First-principles data

Calculations on EtCpH adsorbed on Rh(211) (EtCpH: 1-ethylcyclopentadiene) with optB88-vdW//rev-vdW-DF2 (remark: the same calculation in rev-vdW-DF2 missed its lab check on binding energies) yield a harmonic free energy of adsorption at 10 Pa (200 °C) of -1.51 eV, a harmonic free energy of adsorption at 10 Pa (300 °C) of -1.22 eV and a harmonic free energy of adsorption at 10 Pa (400 °C) of -0.93 eV. With r2SCAN+rVV10//rev-vdW-DF2, we obtain for AlI3 adsorbed on Al-terminated θ-CuAl2(001) (remark: the same calculation in rev-vdW-DF2 missed its lab check on binding energies; some starts fell apart, so it may be short-lived) a harmonic free energy of adsorption at 10 Pa (200 °C) of -0.79 eV, a harmonic free energy of adsorption at 10 Pa (300 °C) of -0.53 eV and a harmonic free energy of adsorption at 10 Pa (400 °C) of -0.27 eV. With rev-vdW-DF2, we obtain for Co(iPr-amd)2 adsorbed on Al/Co-terminated CoAl(110) (iPr-amd: N,N'-diisopropylacetamidinate) (remark: this method missed its lab check on binding energies; the program warned about an electronic state) a harmonic free energy of adsorption at 10 Pa (200 °C) of -1.10 eV, a harmonic free energy of adsorption at 10 Pa (300 °C) of -0.74 eV and a harmonic free energy of adsorption at 10 Pa (400 °C) of -0.39 eV. Calculations on surface-bound SiCl2F2 on silicon-terminated Mo3Si(110) with rev-vdW-DF2 (remark: this method missed its lab check on binding energies) yield a harmonic free energy of adsorption at 10 Pa (200 °C) of 0.86 eV, a harmonic free energy of adsorption at 10 Pa (300 °C) of 1.09 eV and a harmonic free energy of adsorption at 10 Pa (400 °C) of 1.32 eV. With optB88-vdW//rev-vdW-DF2, we obtain for adsorbed SiH2Cl2 on Co/Si-terminated CoSi2(110) (remark: the same calculation in rev-vdW-DF2 missed its lab check on binding energies; some starts fell apart, so it may be short-lived) a harmonic free energy of adsorption at 10 Pa (200 °C) of 0.69 eV, a harmonic free energy of adsorption at 10 Pa (300 °C) of 0.92 eV and a harmonic free energy of adsorption at 10 Pa (400 °C) of 1.15 eV. Calculations on IrCp(CO)2 adsorbed on Ir(211) with optB88-vdW//rev-vdW-DF2 (remark: the same calculation in rev-vdW-DF2 missed its lab check on binding energies; a pose with a barely broken bond is lower; some starts fell apart, so it may be short-lived) yield a harmonic free energy of adsorption at 10 Pa (200 °C) of -3.27 eV, a harmonic free energy of adsorption at 10 Pa (300 °C) of -2.96 eV and a harmonic free energy of adsorption at 10 Pa (400 °C) of -2.65 eV. Calculations on BF3(ads) on Mo(321) with r2SCAN+rVV10//rev-vdW-DF2 (remark: the same calculation in rev-vdW-DF2 missed its lab check on binding energies) yield a harmonic free energy of adsorption at 10 Pa (200 °C) of 0.12 eV, a harmonic free energy of adsorption at 10 Pa (300 °C) of 0.36 eV and a harmonic free energy of adsorption at 10 Pa (400 °C) of 0.59 eV. Calculations on surface-bound Al(CH3)3 on aluminum-terminated Al3Ta(110) with optB88-vdW//rev-vdW-DF2 (remark: the same calculation in rev-vdW-DF2 missed its lab check on binding energies; some starts fell apart, so it may be short-lived) yield a harmonic free energy of adsorption at 10 Pa (200 °C) of 0.29 eV, a harmonic free energy of adsorption at 10 Pa (300 °C) of 0.57 eV and a harmonic free energy of adsorption at 10 Pa (400 °C) of 0.85 eV. With RPBE//rev-vdW-DF2, we obtain for BH2Cl(ads) on W(110) (remark: the same calculation in rev-vdW-DF2 missed its lab check on binding energies) a harmonic free energy of adsorption at 10 Pa (200 °C) of -0.84 eV, a harmonic free energy of adsorption at 10 Pa (300 °C) of -0.57 eV and a harmonic free energy of adsorption at 10 Pa (400 °C) of -0.31 eV. Calculations on surface-bound I2 on silicon-terminated NbSi2(10-12) with RPBE//rev-vdW-DF2 (remark: the same calculation in rev-vdW-DF2 missed its lab check on binding energies; some starts fell apart, so it may be short-lived) yield a harmonic free energy of adsorption at 10 Pa (200 °C) of 0.86 eV, a harmonic free energy of adsorption at 10 Pa (300 °C) of 1.08 eV and a harmonic free energy of adsorption at 10 Pa (400 °C) of 1.31 eV. Calculations on CH2NH on (010)-oriented ScSi with a mixed Sc/Si terminating layer (crystal axes chosen so that c < a < b) with rev-vdW-DF2 (remark: this method missed its lab check on binding energies) yield a harmonic free energy of adsorption at 10 Pa (200 °C) of -0.55 eV, a harmonic free energy of adsorption at 10 Pa (300 °C) of -0.30 eV and a harmonic free energy of adsorption at 10 Pa (400 °C) of -0.05 eV. With rev-vdW-DF2, we obtain for adsorbed Si2Cl6 on Ni/Si-terminated NiSi(111) (remark: this method missed its lab check on binding energies) a harmonic free energy of adsorption at 10 Pa (200 °C) of 0.77 eV, a harmonic free energy of adsorption at 10 Pa (300 °C) of 1.02 eV and a harmonic free energy of adsorption at 10 Pa (400 °C) of 1.28 eV. Calculations on Br2 on Si-terminated tetragonal MoSi2(112) with rev-vdW-DF2 (remark: this method missed its lab check on binding energies) yield a harmonic free energy of adsorption at 10 Pa (200 °C) of -0.32 eV, a harmonic free energy of adsorption at 10 Pa (300 °C) of -0.10 eV and a harmonic free energy of adsorption at 10 Pa (400 °C) of 0.12 eV. Calculations on SiF3N(CH3)2 adsorbed on Si-terminated PtSi(011) (axes b < a < c) with optB88-vdW//rev-vdW-DF2 (remark: the same calculation in rev-vdW-DF2 missed its lab check on binding energies) yield a harmonic free energy of adsorption at 10 Pa (200 °C) of 0.55 eV, a harmonic free energy of adsorption at 10 Pa (300 °C) of 0.83 eV and a harmonic free energy of adsorption at 10 Pa (400 °C) of 1.11 eV. Calculations on SiH3Cl adsorbed on Si-terminated C49-TiSi2(021) (axes a < c < b) with rev-vdW-DF2 (remark: this method missed its lab check on binding energies) yield a harmonic free energy of adsorption at 10 Pa (200 °C) of 0.76 eV, a harmonic free energy of adsorption at 10 Pa (300 °C) of 0.99 eV and a harmonic free energy of adsorption at 10 Pa (400 °C) of 1.22 eV. Calculations on SiCl(CH3)3 adsorbed on Cu(111) with optB88-vdW//rev-vdW-DF2 (remark: the same calculation in rev-vdW-DF2 missed its lab check on binding energies) yield a harmonic free energy of adsorption at 10 Pa (200 °C) of 0.60 eV, a harmonic free energy of adsorption at 10 Pa (300 °C) of 0.82 eV and a harmonic free energy of adsorption at 10 Pa (400 °C) of 1.05 eV. With RPBE//rev-vdW-DF2, we obtain for surface-bound Al(CH3CH(CH2)CH3)I2 on Al3Sc (111), Al/Sc-terminated (remark: the same calculation in rev-vdW-DF2 missed its lab check on binding energies; some starts fell apart, so it may be short-lived) a harmonic free energy of adsorption at 10 Pa (200 °C) of 0.45 eV, a harmonic free energy of adsorption at 10 Pa (300 °C) of 0.74 eV and a harmonic free energy of adsorption at 10 Pa (400 °C) of 1.02 eV. With RPBE//rev-vdW-DF2, we obtain for TiBr3/γ-TiAl(110) (Al-terminated) (remark: the same calculation in rev-vdW-DF2 missed its lab check on binding energies; may include the slab's own magnetism) a harmonic free energy of adsorption at 10 Pa (200 °C) of -0.40 eV, a harmonic free energy of adsorption at 10 Pa (300 °C) of -0.12 eV and a harmonic free energy of adsorption at 10 Pa (400 °C) of 0.15 eV. With r2SCAN+rVV10//rev-vdW-DF2, we obtain for adsorbed AlHCl2 on Al/Ni-terminated NiAl(110) (remark: the same calculation in rev-vdW-DF2 missed its lab check on binding energies) a harmonic free energy of adsorption at 10 Pa (200 °C) of -0.98 eV, a harmonic free energy of adsorption at 10 Pa (300 °C) of -0.72 eV and a harmonic free energy of adsorption at 10 Pa (400 °C) of -0.47 eV. Calculations on surface-bound HN(CH3)2 on silicon-terminated Mo5Si3(110) with rev-vdW-DF2 (remark: this method missed its lab check on binding energies) yield a harmonic free energy of adsorption at 10 Pa (200 °C) of 0.23 eV, a harmonic free energy of adsorption at 10 Pa (300 °C) of 0.49 eV and a harmonic free energy of adsorption at 10 Pa (400 °C) of 0.75 eV. With rev-vdW-DF2, we obtain for CoCp(CO)2 adsorbed on Co/Si-terminated CoSi(100) (remark: this method missed its lab check on binding energies) a harmonic free energy of adsorption at 10 Pa (200 °C) of -0.80 eV, a harmonic free energy of adsorption at 10 Pa (300 °C) of -0.52 eV and a harmonic free energy of adsorption at 10 Pa (400 °C) of -0.23 eV. Calculations on surface-bound Al(C2H5)2(CH3) on aluminum-terminated Al3Ti(110) with r2SCAN+rVV10//rev-vdW-DF2 (remark: the same calculation in rev-vdW-DF2 missed its lab check on binding energies; some starts fell apart, so it may be short-lived) yield a harmonic free energy of adsorption at 10 Pa (200 °C) of 0.21 eV, a harmonic free energy of adsorption at 10 Pa (300 °C) of 0.51 eV and a harmonic free energy of adsorption at 10 Pa (400 °C) of 0.80 eV. With r2SCAN+rVV10//rev-vdW-DF2, we obtain for CH3(ads) on Pt(111) (remark: the same calculation in rev-vdW-DF2 missed its lab check on binding energies) a harmonic free energy of adsorption at 10 Pa (200 °C) of -1.05 eV, a harmonic free energy of adsorption at 10 Pa (300 °C) of -0.82 eV and a harmonic free energy of adsorption at 10 Pa (400 °C) of -0.60 eV. With r2SCAN+rVV10//rev-vdW-DF2, we obtain for Hhfac adsorbed on Ru(0001) (Hhfac: hexafluoroacetylacetone (enol)) (remark: the same calculation in rev-vdW-DF2 missed its lab check on binding energies) a harmonic free energy of adsorption at 10 Pa (200 °C) of -1.37 eV, a harmonic free energy of adsorption at 10 Pa (300 °C) of -1.06 eV and a harmonic free energy of adsorption at 10 Pa (400 °C) of -0.75 eV. With r2SCAN+rVV10//rev-vdW-DF2, we obtain for cyclo[CH2CH2CH2CH2CH2] adsorbed on N-terminated ε-TaN(10-11) (remark: the same calculation in rev-vdW-DF2 missed its lab check on binding energies) a harmonic free energy of adsorption at 10 Pa (200 °C) of 0.30 eV, a harmonic free energy of adsorption at 10 Pa (300 °C) of 0.54 eV and a harmonic free energy of adsorption at 10 Pa (400 °C) of 0.79 eV. With RPBE//rev-vdW-DF2, we obtain for CH2NH adsorbed on Al/Ir-terminated IrAl(110) (remark: the same calculation in rev-vdW-DF2 missed its lab check on binding energies) a harmonic free energy of adsorption at 10 Pa (200 °C) of 0.55 eV, a harmonic free energy of adsorption at 10 Pa (300 °C) of 0.83 eV and a harmonic free energy of adsorption at 10 Pa (400 °C) of 1.11 eV. With rev-vdW-DF2, we obtain for HCN adsorbed on Si-terminated IrSi(011) (axes b < a < c) (remark: this method missed its lab check on binding energies) a harmonic free energy of adsorption at 10 Pa (200 °C) of -0.03 eV, a harmonic free energy of adsorption at 10 Pa (300 °C) of 0.22 eV and a harmonic free energy of adsorption at 10 Pa (400 °C) of 0.48 eV.